DFT results

hafnium(IV) sulfide [#227] (+2% biaxial strain in the (111) plane) was studied in DFT-PBE, where its electron effective mass m* equals 0.34 m₀.
An ultrathin sheet of In₂SeS was studied in DFT-PBE, where its electron effective mass m* equals 0.21 m₀.